## TiRh2Cu (#123)
vdW-DF3-opt1 results
average volume per atom: 13.3 Å³/atom